{"compound": "Cs₅KBi₂", "space_group": "P6̄m2, No. 187", "system": "Na dopant on a K site (Na_K), on 1 of 4 sublattice sites", "method": "PBEsol+D3(BJ)", "remark": "doubtful: it includes the strain energy of another functional's geometry", "substitution energy [eV]": 0.23}
{"compound": "Ca3ZnO", "space_group": "R-3m", "system": "Al substituting for Zn, 1 in 7", "method": "r2SCAN", "substitution energy [eV]": -0.38}
{"compound": "RuAsP", "space_group": "P2/m, No. 10", "system": "Sb dopant on an As site (Sb_As), on 1 of 8 sublattice sites", "method": "HSE06", "remark": "doubtful: it includes the strain energy of another functional's geometry", "substitution energy [eV]": 1.00}
{"compound": "alpha-tellurium dioxide", "space_group": "P4₁2₁2, No. 92", "system": "Ir dopant on a Te site (Ir_Te), on 1 of 8 sublattice sites", "method": "PBEsol", "substitution energy [eV]": 2.59}
{"compound": "Zr3GeO8", "space_group": "I-42m", "system": "Ti substituting for Zr (4-fold site), 1 in 6", "method": "PBEsol", "substitution energy [eV]": 1.39}
{"compound": "γ′-trinickel aluminide", "space_group": "Pm3̄m, No. 221", "system": "Mn dopant on an Al site (Mn_Al), on 1 of 8 sublattice sites", "method": "HSE06", "substitution energy [eV]": 0.95}
{"compound": "Cd₂ZnS₂Se", "space_group": "R3, No. 146", "system": "Te dopant on a Se site (Te_Se) (next to 4 Cd), on 1 of 4 sublattice sites", "method": "HSE06", "substitution energy [eV]": 0.76}
{"compound": "Y4HfN5", "space_group": "I4/m", "system": "P substituting for N (next to 2 Hf and 4 Y), 1 in 15", "method": "r2SCAN", "substitution energy [eV]": 2.27}
{"compound": "Cu3AsSe4", "space_group": "I-42m", "system": "Nb substituting for Cu (site 2 of 2), 1 in 15", "method": "r2SCAN", "substitution energy [eV]": -0.81}
{"compound": "IrCoCuSi", "space_group": "F4̄3m, No. 216", "system": "Au dopant on a Cu site (Au_Cu), on 1 of 8 sublattice sites", "method": "PBEsol", "substitution energy [eV]": 1.84}
{"compound": "ZrPdSi", "space_group": "P31m, No. 157", "system": "Ga dopant on a Si site (Ga_Si) (next to 6 Pd and 3 Zr), on 1 of 9 sublattice sites", "method": "r2SCAN+SOC", "remark": "doubtful: it includes the strain energy of another functional's geometry", "substitution energy [eV]": 0.47}
{"compound": "Ti2WMoC3", "space_group": "P1", "system": "Sc substituting for Ti (site 2 of 2), 1 in 8", "method": "HSE06", "remark": "doubtful: it includes the strain energy of another functional's geometry", "substitution energy [eV]": 0.80}
{"compound": "PdAgO₃", "space_group": "Cmmm, No. 65", "system": "C dopant on an O site (C_O) (3-fold site), on 1 of 18 sublattice sites", "method": "HSE06", "substitution energy [eV]": 3.39}
{"compound": "HgZnSTe", "space_group": "P6₃mc, No. 186", "system": "Se dopant on a Te site (Se_Te), on 1 of 8 sublattice sites", "method": "MACE-MPA-0+D3(BJ) (machine-learned potential)", "substitution energy [eV]": -0.42}
{"compound": "palladium silicide", "space_group": "P31m, No. 157", "system": "Rh dopant on a Pd site (Rh_Pd) (4-fold site), on 1 of 18 sublattice sites", "method": "HSE06", "remark": "doubtful: it includes the strain energy of another functional's geometry", "substitution energy [eV]": -0.20}
{"compound": "LaAu₂ZnGa", "space_group": "I4̄m2, No. 119", "system": "Ag dopant on an Au site (Ag_Au), on 1 of 10 sublattice sites", "method": "PET-OMat-S (machine-learned potential)", "remark": "doubtful: it relaxed to a cell whose proportions differ from the given one's by over 8%", "substitution energy [eV]": 0.82}
{"compound": "RbTl2InBr4", "space_group": "P2/m", "system": "Pb substituting for Tl (site 1 of 2), 1 in 8", "method": "SevenNet-0 (machine-learned potential)", "substitution energy [eV]": 0.20}
{"compound": "L12 Pt₃In", "system": "Ge dopant on a Pt site (Ge_Pt), on 1 of 24 sublattice sites", "method": "PBEsol", "remark": "doubtful", "substitution energy [eV]": -0.38}
{"compound": "SnPtS₃Se", "space_group": "Cm, No. 8", "system": "As dopant on a Se site (As_Se) (next to 3 Sn), on 1 of 6 sublattice sites", "method": "vdW-DF-cx", "remark": "doubtful: it includes the strain energy of another functional's geometry", "substitution energy [eV]": 1.54}
{"compound": "In₅AlAs₃Sb₃", "space_group": "Pm, No. 6", "system": "Zn dopant on an In site (Zn_In) (site 4 of 5), on 1 of 10 sublattice sites", "method": "r2SCAN+rVV10", "substitution energy [eV]": 0.53}
{"compound": "ScTiMn₄", "space_group": "F4̄3m, No. 216", "system": "Zr dopant on a Sc site (Zr_Sc), on 1 of 4 sublattice sites", "method": "SCAN", "remark": "doubtful: it includes the strain energy of another functional's geometry", "substitution energy [eV]": -0.33}
{"compound": "CuSiO3", "space_group": "Pmma", "system": "Cl substituting for O (2-fold site), 1 in 18", "method": "MACE-MPA-0+D3(BJ) (machine-learned potential)", "remark": "not the ground state", "substitution energy [eV]": 2.88}
{"compound": "Ga₄TeS₃", "space_group": "Cm, No. 8", "system": "I dopant on a S site (I_S) (site 1 of 3), on 1 of 12 sublattice sites", "method": "r2SCAN+D3(BJ)", "substitution energy [eV]": 2.08}
{"compound": "Cs₂Mn₃Te₄", "space_group": "Ibam, No. 72", "system": "Bi dopant on a Te site (Bi_Te), on 1 of 16 sublattice sites", "method": "LDA", "remark": "not the ground state; doubtful: it includes the strain energy of another functional's geometry", "substitution energy [eV]": 1.61}